Computed values

crystal & space group & functional & result \\
\hline
Li$_{2}$B$_{2}$ZrO$_{6}$ & R-3m & B3PW91 & computed band gap 5.1 eV \\
In5GaN2Bi4 & C2 & HSE06 hybrid DFT & formation energy 0.2 eV/atom \\